Q: What does hybrid DFT (HSE06) give for a substitutional tellurium dopant in Si-I (charge-state-specific ground-state geometry)?
A: The hydrostatic strain-induced shift in formation energy for charge state q = 0 at ΔV/V = -1.5% is 96 meV, the hydrostatic strain-induced shift in formation energy for charge state q = 0 at ΔV/V = +1.5% is -96 meV, the change in defect formation energy at -2% biaxial strain in the (001) plane for charge state 0 is 95 meV, the change in defect formation energy at -1% strain under uniaxial stress along [110], charge state 0 is 22 meV and the change in defect formation energy at +1% strain under uniaxial stress along [110], charge state 0 is -63 meV.

Task: estimate the hybrid DFT (HSE06) result for a pair made of a boron atom occupying a carbon lattice site and the carbon self-interstitial in 4H-SiC (charge-state-specific ground-state geometry) (remark: not checked against measurements).
Answer: ΔE^f (q = -1, E_F = E_v, hydrostatic, ΔV/V_0 = -1.5%) 335 meV, ΔE^f (q = -1, E_F = E_v, hydrostatic, ΔV/V_0 = +1.5%) -329 meV, change in defect formation energy at -2% biaxial strain in the (001) plane for charge state -1, with the Fermi level at the VBM 748 meV, change in defect formation energy at +2% biaxial strain in the (001) plane for charge state -1, with the Fermi level at the VBM -956 meV, strain-induced shift in formation energy for the lowest-energy defect orientation, uniaxial stress along [100], -1% strain, q = -1, E_F = E_VBM 25 meV and strain-induced shift in formation energy for the lowest-energy defect orientation, uniaxial stress along [100], +1% strain, q = -1, E_F = E_VBM -250 meV

Task: estimate the hybrid DFT (HSE06) result for a vacancy of Si next to interstitial Li in alpha-quartz SiO2 (P3221) (in its lowest form at each charge) (remark: the supercell may bias an open shell's anisotropy; not checked against measurements).
Answer: ΔE^f (q = -2, E_F = E_v, hydrostatic, ΔV/V_0 = -1.5%) 37 meV, ΔE^f (q = -2, E_F = E_v, hydrostatic, ΔV/V_0 = +1.5%) -46 meV, change in defect formation energy at -2% biaxial strain in the (001) plane for charge state -2, with the Fermi level at the VBM 172 meV, strain-induced shift in formation energy for the lowest-energy defect orientation, uniaxial stress along [100], -1% strain, q = -2, E_F = E_VBM 9 meV and strain-induced shift in formation energy for the lowest-energy defect orientation, uniaxial stress along [100], +1% strain, q = -2, E_F = E_VBM -122 meV

Task: estimate the hybrid DFT (HSE06) result for Ca on Ga's site in wurtzite GaN (P63mc) (in its lowest form at each charge) (remark: not checked against measurements).
Answer: ΔE^f (q = -1, E_F = E_v, hydrostatic, ΔV/V_0 = -1.5%) 211 meV, ΔE^f (q = -1, E_F = E_v, hydrostatic, ΔV/V_0 = +1.5%) -208 meV, change in defect formation energy at -2% biaxial strain in the (001) plane for charge state -1, with the Fermi level at the VBM 409 meV, change in defect formation energy at +2% biaxial strain in the (001) plane for charge state -1, with the Fermi level at the VBM -590 meV, strain-induced shift in formation energy for the lowest-energy defect orientation, uniaxial stress along [100], -1% strain, q = -1, E_F = E_VBM 34 meV and strain-induced shift in formation energy for the lowest-energy defect orientation, uniaxial stress along [100], +1% strain, q = -1, E_F = E_VBM -113 meV